Calculated properties

crystal & space group & system & functional & remark & result \\
\hline
Fr2KAgF6 & No. 225 & neutral interstitial Li, 30-atom cell, chemical potentials of the pure elements & HSE06 & doubtful: it includes the strain energy of another functional's geometry & formation energy E_f -6.1 eV \\
BaSrS2O8 & No. 164 & vanadium substituting for S, sublattice concentration 1/6 & PBEsol & - & net magnetic moment of the simulation cell (spin only) 0.989 μ_B; largest local magnetic moment (spin contribution) 0.195 μ_B \\
Nb3Ru4Cu & No. 139 & neutral Cu-on-Nb antisite defect (14-fold site), 32-atom cell, chemical potentials of the pure elements & PET-OMAD-S (machine-learned potential) & - & formation energy E_f 0.9 eV \\
WAl5 & No. 182 & Mn substituting for W, sublattice concentration 1/6 & r2SCAN & - & average DOS within approximately ±0.4 eV of the Fermi level 0.207 states/eV per atom \\
YCu2Zn3 & No. 191 & Au substituting for Cu, sublattice concentration 1/12 & PET-OMat-S (machine-learned potential) & - & substitutional energy -0.5 eV \\
CeRhP & No. 109 & - & PBEsol & - & V/N 19 Å³ per atom \\
Ta2Mo4B3C & Amm2 & - & TM & doubtful: the cell and its end members may not have kept one structure & formation energy referenced to the P4/mbm phases of TaMo2B2 and TaMo2C2 37.70 meV atom⁻¹ \\
Mg2InBi & No. 123 & As substituting for Bi, sublattice concentration 1/8 & r2SCAN & - & unit-cell edge length a 4.844 Å; length of lattice vector c 4.172 Å; average distance from the dopant site to its 12 nearest neighbors 3.162 Å; change in cell volume per atom -1.731 % \\
TiZn3 & No. 194 & (0001) surface plane, d_slab = 8.5 Å & PET-OMAD-S (machine-learned potential) & - & E_surf 1.6 J/m² \\
WPt2Ni & No. 139 & - & r2SCAN & - & unit-cell edge length a 3.806 Å; length of lattice vector c 7.761 Å; theoretical density 18.69 g/cm³; mean NN distance 2.691 Å; minimum interatomic distance 2.691 Å \\
YbCuAs2 & No. 129 & (1 0 0) surface plane, d_slab = 9.7 Å & r2SCAN & doubtful & E_surf 1.1 J/m² \\
marrite (AgPbAsS3) & - & I substituting for S (3-fold site), sublattice concentration 1/12 & r2SCAN & - & substitutional energy 0.7 eV \\
Ba3PtAs4 & Immm & neutral Ba vacancy (8-fold site), 40-atom cell & PBEsol & doubtful: it relaxed to a cell whose proportions differ from the given one's by over 8% & theoretical HOMO-LUMO gap 0.000 eV \\
CsLi2Sb & No. 59 & - & HSE06 & - & formation enthalpy -0.7 eV/atom \\
Nb5CrCN5 & No. 6 & - & HISS & not the ground state & largest local magnetic moment (spin contribution) 3.041 μ_B \\
TaSn3S8 & No. 12 & free-standing 2D crystal, layer number N = 1 & r2SCAN & doubtful: it includes the strain energy of another functional's geometry & formation enthalpy -0.6 eV/atom \\
KIrF6 & - & slab model of the (11-20) surface, ~8 Å thick, indexed on the ordered crystal's axes, outermost F replaced by Br & PBEsol & - & electron affinity χ 5.6 eV \\
Ti4IrCo & P4/mmm & Mg substituting for Ti (next to 4 Co, 1 Ir and 9 Ti), 1 in 16 & r2SCAN & - & average DOS within approximately ±0.4 eV of the Fermi level 0.688 states/eV per atom; near-EF spin polarization -1.11 %; net magnetic moment of the simulation cell (spin only) 4.832 μ_B; largest local magnetic moment (spin contribution) 1.251 μ_B \\
SrCO3 & No. 11 & (0 1 0) surface plane, d_slab = 7.6 Å & TPSS & - & theoretical lowest direct band-gap energy E_dir 4.142 eV \\
Hf3S2SeTe3 & No. 146 & free-standing 2D crystal, 2 ML & r2SCAN+D3(BJ) & - & electron affinity χ 4.7 eV \\
α-Ga4GeO8 & - & S substituting for O (next to 2 Ga and 1 Ge), S doping level: 6.25% & PBEsol & - & theoretical largest gap near EF 1.577 eV; theoretical HOMO-LUMO gap 1.577 eV \\
MoRuIrO6 & No. 156 & - & HSE06 & - & theoretical band gap Eg 0.0 eV \\
Ti4Ru & No. 166 & (10-10) surface plane, d_slab = 7.7 Å & HSE03 & - & average DOS within approximately ±0.2 eV of the Fermi level 0.692 states/eV per atom \\
IrB3 & No. 194 & neutral B-site vacancy (4-fold site), supercell of 32 atoms, under iridium-rich conditions & HSE06 & doubtful: it includes the strain energy of another functional's geometry & formation energy E_f 0.6 eV \\